First-principles data

Ba3AuAl4 (Pmmn) by r2SCAN -> mean ε2 over 800–2500 nm (interband only, no Drude term) 24
francium lithium iodide FrLiI2 (#129) by r2SCAN+rVV10 -> me* (∥ ab) 0.30 mₑ, electron effective mass along c 0.37 mₑ